Calculated properties

HfO2 [Pca21], Al on Hf's site next to F on O's site, charge -1, spin 1/2, on the O site with 3 Hf at a mean 2.10 Å, about C1 symmetry, nucleus: O with 4 Hf at 2.10 to 2.27 Å, 2.27 Å from the atom with the most spin
functional: r2SCAN on HSE06 geometries
remark: this charge is never the stable one; the electron may be partly the host's own; in a test radical the isotropic part was over 25% off the all-electron value
isotropic ¹⁷O hyperfine coupling a: -19.8 MHz
axial ¹⁷O hyperfine coupling b (A∥ = a + 2b): -6.97 MHz

alpha-quartz GeO$_2$ [#152], Hf substitutional on Ge, charge +1, spin 1/2, about C1 symmetry, nucleus: O with 1 Ge at 1.74 Å and 1 Hf at 1.90 Å, 3.05 Å from the atom with the most spin
functional: r2SCAN on HSE06 geometries
remark: in a test radical the isotropic part was over 25% off the all-electron value
isotropic ¹⁷O hyperfine coupling a: -10.5 MHz
axial ¹⁷O hyperfine coupling b (A∥ = a + 2b): -13.1 MHz

cubic Y$_2$O$_3$ [#206], Zn substitutional on Y, charge +1, spin 1, on the Y site with 6 O at a mean 2.28 Å, about C2 symmetry, nucleus: O with 1 Zn at 2.00 Å and 3 Y at 2.29 to 2.33 Å, 3.02 Å from the atom with the most spin, mean of 2 alike
functional: PBEsol on HSE06 geometries
remark: a lower, rearranged state exists
isotropic ¹⁷O hyperfine coupling a: -0.78 MHz
axial ¹⁷O hyperfine coupling b (A∥ = a + 2b): -2.75 MHz
quadrupole coupling eQVzz/h of ¹⁷O: -2.87 MHz
net spin on the atom (in its Voronoi cell): 0.041 electrons

monoclinic ZrO$_2$ [#14], complex of a La substitutional on Zr and a Ta substitutional on Zr, charge -1, spin 1/2, about C1 symmetry, nucleus: O with 1 Zr at 2.02 Å, 1 Ta at 2.03 Å and 1 La at 2.41 Å, 2.03 Å from the atom with the most spin
functional: r2SCAN on HSE06 geometries
remark: in a test radical the isotropic part was over 25% off the all-electron value
isotropic ¹⁷O hyperfine coupling a: 2.04 MHz
axial ¹⁷O hyperfine coupling b (A∥ = a + 2b): -2.03 MHz

zincite (ZnO), complex of a N substitutional on O and a Na substitutional on Zn, charge +2, spin 1, about C1 symmetry, nucleus: O with 1 N at 1.25 Å, 1 Zn at 2.11 Å and 1 Na at 2.21 Å, 1.25 Å from the atom with the most spin
functional: HSE06 hybrid DFT
isotropic ¹⁷O hyperfine coupling a: -28.0 MHz
axial ¹⁷O hyperfine coupling b (A∥ = a + 2b): 28.2 MHz
quadrupole coupling eQVzz/h of ¹⁷O: -7.13 MHz
field-gradient asymmetry η: 0.17
net spin on the atom (in its Voronoi cell): 0.602 electrons
net s spin on the atom (in its PAW sphere): 0.010 electrons

α-Al$_2$O$_3$, complex of a C substitutional on Al and a Zn substitutional on Al, charge +2, spin 1, about C1 symmetry, nucleus: O with 3 Al at 1.86 to 2.06 Å, 2.73 Å from the atom with the most spin
functional: DD-PBE0 on HSE06 geometries
isotropic ¹⁷O hyperfine coupling a: -28.2 MHz
axial ¹⁷O hyperfine coupling b (A∥ = a + 2b): -62.1 MHz
quadrupole coupling eQVzz/h of ¹⁷O: -13.2 MHz
net spin on the atom (in its Voronoi cell): 0.801 electrons

beta-Ga2O3 [C2/m], Cl on O's site next to Fe on Ga's site, charge +1, spin 5/2, on the O site with 3 Ga at a mean 1.91 Å and the Ga site with 6 O at a mean 2.00 Å, about C1 symmetry, nucleus: O with 3 Ga at 1.87 to 2.13 Å and 1 Fe at 1.94 Å, 1.94 Å from the atom with the most spin
functional: r2SCAN on HSE06 geometries
remark: in a test radical the isotropic part was over 25% off the all-electron value
isotropic ¹⁷O hyperfine coupling a: -13.3 MHz
axial ¹⁷O hyperfine coupling b (A∥ = a + 2b): -3.29 MHz

cassiterite (SnO$_2$), Ru substitutional on Sn, charge +1, spin 3/2, about D2h symmetry, nucleus: O with 1 Ru at 1.95 Å and 2 Sn at 2.11 to 2.13 Å, 1.95 Å from the atom with the most spin, mean of 4 alike
functional: PBEsol on HSE06 geometries
isotropic ¹⁷O hyperfine coupling a: -2.03 MHz
axial ¹⁷O hyperfine coupling b (A∥ = a + 2b): -5.36 MHz
quadrupole coupling eQVzz/h of ¹⁷O: 5.61 MHz
net spin on the atom (in its Voronoi cell): 0.157 electrons

rock-salt MgO, complex of a Sc substitutional on Mg and a Sc substitutional on Mg, charge 0, spin 1, about D2h symmetry, nucleus: O with 5 Mg at 2.06 to 2.13 Å and 1 Sc at 2.17 Å, 2.17 Å from the atom with the most spin, mean of 4 alike
functional: r2SCAN on HSE06 geometries
remark: in a test radical the isotropic part was over 25% off the all-electron value
isotropic ¹⁷O hyperfine coupling a: -4.63 MHz
axial ¹⁷O hyperfine coupling b (A∥ = a + 2b): -1.55 MHz

rutile (TiO$_2$), Ir substitutional on Ti, charge +3, spin 1, about D2h symmetry, nucleus: O with 3 Ti at 1.94 to 1.98 Å, 3.54 Å from the atom with the most spin, mean of 4 alike
functional: r2SCAN on HSE06 geometries
remark: the ground state is unsure; in a test radical the isotropic part was over 25% off the all-electron value
isotropic ¹⁷O hyperfine coupling a: -1.74 MHz
axial ¹⁷O hyperfine coupling b (A∥ = a + 2b): -0.77 MHz

ZrHfO$_4$ [#7], complex of a W substitutional on Hf and an Y substitutional on Hf, polar orthorhombic phase, Hf and Zr in alternate (001) planes, charge -1, spin 1, about C1 symmetry, nucleus: O with 1 W at 2.06 Å, 2 Zr at 2.11 to 2.22 Å and 1 Y at 2.35 Å, 2.06 Å from the atom with the most spin
functional: PBEsol on HSE06 geometries
isotropic ¹⁷O hyperfine coupling a: 1.41 MHz
axial ¹⁷O hyperfine coupling b (A∥ = a + 2b): 2.53 MHz
quadrupole coupling eQVzz/h of ¹⁷O: -2.58 MHz
net spin on the atom (in its Voronoi cell): 0.069 electrons

alpha-quartz SiO$_2$ [#154], complex of a S substitutional on O and a Sn substitutional on Si, charge -1, spin 1/2, about C1 symmetry, nucleus: O with 1 Si at 1.59 Å and 1 Sn at 2.01 Å, 2.01 Å from the atom with the most spin
functional: DD-PBE0 on HSE06 geometries
isotropic ¹⁷O hyperfine coupling a: -116 MHz
axial ¹⁷O hyperfine coupling b (A∥ = a + 2b): -24.7 MHz
quadrupole coupling eQVzz/h of ¹⁷O: 3.84 MHz
net spin on the atom (in its Voronoi cell): 0.151 electrons

antiferrodistortive TiSrO$_3$, Cr substitutional on Ti, charge 0, spin 1, about C1 symmetry, nucleus: O with 1 Ti at 1.89 Å, 1 Cr at 1.97 Å and 2 Sr at 2.69 to 2.70 Å, 1.97 Å from the atom with the most spin
functional: PBEsol on HSE06 geometries
remark: some of the distortion may be the host's own
isotropic ¹⁷O hyperfine coupling a: 2.03 MHz
axial ¹⁷O hyperfine coupling b (A∥ = a + 2b): 1.47 MHz
quadrupole coupling eQVzz/h of ¹⁷O: -2.28 MHz
net spin on the atom (in its Voronoi cell): 0.029 electrons

hafnon (HfSiO$_4$), Cu substitutional on Hf, charge -2, spin 1/2, about C2v symmetry, nucleus: O with 1 Si at 1.63 Å and 2 Hf at 2.11 to 2.30 Å, 4.49 Å from the atom with the most spin, mean of 2 alike
functional: DD-PBE0 on HSE06 geometries
isotropic ¹⁷O hyperfine coupling a: -2.06 MHz
axial ¹⁷O hyperfine coupling b (A∥ = a + 2b): -0.67 MHz
quadrupole coupling eQVzz/h of ¹⁷O: -3.03 MHz
net spin on the atom (in its Voronoi cell): 0.003 electrons

bixbyite In$_2$O$_3$ [#206], complex of a Ga substitutional on In and a N substitutional on O, charge 0, spin 1/2, on the In site with 6 O at a mean 2.19 Å, about C1 symmetry, nucleus: O with 3 In at 2.10 to 2.20 Å and 1 Ga at 2.25 Å, 2.69 Å from the atom with the most spin
functional: DD-PBE0 on HSE06 geometries
isotropic ¹⁷O hyperfine coupling a: -24.0 MHz
axial ¹⁷O hyperfine coupling b (A∥ = a + 2b): -12.7 MHz
quadrupole coupling eQVzz/h of ¹⁷O: -2.51 MHz
net spin on the atom (in its Voronoi cell): 0.071 electrons

hexagonal La$_2$O$_3$, Zn substitutional on La, charge +1, spin 1, about Cs symmetry, nucleus: O with 1 Zn at 2.00 Å and 3 La at 2.45 to 2.63 Å, 3.1 Å from the atom with the most spin
functional: DD-PBE0 on HSE06 geometries
remark: a lower, rearranged state exists
isotropic ¹⁷O hyperfine coupling a: -4.16 MHz
axial ¹⁷O hyperfine coupling b (A∥ = a + 2b): -3.81 MHz
quadrupole coupling eQVzz/h of ¹⁷O: -2.73 MHz
net spin on the atom (in its Voronoi cell): 0.073 electrons

Si2N2O [Cmc21], Bi on Si's site, charge 0, spin 1/2, about C1 symmetry, nucleus: O with 1 Si at 1.63 Å and 1 Bi at 2.10 Å, with the most spin
functional: r2SCAN on HSE06 geometries
remark: in a test radical the isotropic part was over 25% off the all-electron value
isotropic ¹⁷O hyperfine coupling a: -97.6 MHz
axial ¹⁷O hyperfine coupling b (A∥ = a + 2b): -50.5 MHz

zircon (ZrSiO$_4$), oxygen divacancy, charge -3, spin 1/2, about C1 symmetry, nucleus: O with 1 Si at 1.71 Å and 2 Zr at 2.12 to 2.20 Å, 3.9 Å from the atom with the most spin
functional: DD-PBE0 on HSE06 geometries
isotropic ¹⁷O hyperfine coupling a: 6.72 MHz
axial ¹⁷O hyperfine coupling b (A∥ = a + 2b): -1.26 MHz
quadrupole coupling eQVzz/h of ¹⁷O: -3.16 MHz
net spin on the atom (in its Voronoi cell): -0.004 electrons

h-BN, complex of a C substitutional on N and an O substitutional on N, at the measured lattice, charge +1, spin 1/2, about Cs symmetry, nucleus: O with 3 B at 1.47 to 1.50 Å, part of the defect, 2.54 Å from the atom with the most spin
functional: PBEsol on HSE06 geometries
isotropic ¹⁷O hyperfine coupling a: 1.00 MHz
axial ¹⁷O hyperfine coupling b (A∥ = a + 2b): -1.12 MHz
quadrupole coupling eQVzz/h of ¹⁷O: 4.70 MHz
net spin on the atom (in its Voronoi cell): 0.007 electrons

3C-GaP, complex of an O substitutional on P and a missing Ga atom, charge -1, spin 1/2, about C1 symmetry, nucleus: O with 3 Ga at 1.99 Å, part of the defect, 4.23 Å from the atom with the most spin
functional: DD-PBE0 on HSE06 geometries
isotropic ¹⁷O hyperfine coupling a: 0.19 MHz
axial ¹⁷O hyperfine coupling b (A∥ = a + 2b): -0.24 MHz
quadrupole coupling eQVzz/h of ¹⁷O: 7.44 MHz
net spin on the atom (in its Voronoi cell): 0.002 electrons